Simulation summary

| crystal | symmetry | method | energy of formation [eV per atom] |
|---|---|---|---|
| PbTi2SiO6 | P4mm | GGA-PBEsol | -2.36 |